First-principles data

Formula & Space group & Case & Functional & Remark & Result \\
\hline
trigonal CsTlHg$_{2}$Sb$_{2}$ & P$\bar{3}$m1 & - & MACE-MPA-0 (machine-learned potential) & - & formation energy -0.19 eV/atom \\
monoclinic RhAu$_{5}$ & C2/m & - & LAK & - & theoretical energy band gap 0.00 eV \\
monoclinic Hf$_{4}$Ga$_{2}$S & C2/m & - & DFT-r2SCAN & doubtful & a 10.86 angstrom; lattice parameter c 7.704 angstrom \\
orthorhombic Pd$_{5}$Zn$_{3}$ & Cmmm & biaxially strained by -3% in the (010) plane & PET-MAD-S 1.6 (machine-learned potential) & - & strain energy 18.45 meV per atom; mean in-plane stress (negative in compression) -7.486 GPa \\